Calculations on ordered SnS<sub>0.4</sub>Te<sub>0.6</sub> (Cm, no. 8) with DFT-r2SCAN yield a volume per atom of 29 Å³ per atom.